DFT results

Task: estimate the GGA-PBEsol result for the orthorhombic NaOsO₃(1 0 0) surface in Pnma (10.7 Å slab).
Answer: surface energy per unit area 1.18 J m-2